Q: What does DFT-HSE06 give for the B-Y pair (B_Si–Y_Hf) in zircon-type HfSiO4 (charge -1, spin 1/2, about Cs symmetry, nucleus: Y with 8 O at 2.22 to 2.44 Å, part of the defect, 2.44 Å from the atom with the most spin) (remark: the isotropic part lacks core polarization)?
A: The ⁸⁹Y Fermi contact coupling a_iso is -10.9 MHz and the A_dip(⁸⁹Y) (A∥ = A_iso + 2A_dip) is -2.80 MHz.

Q: What does DFT-r2SCAN give for amorphous Ru50Zr50 with one Ru atom replaced by Ag (mean over sites) (remark: not checked against measurements; a learned potential made the glass)?
A: The substitutional formation energy referenced to bulk Ag and bulk Ru is 0.69 eV.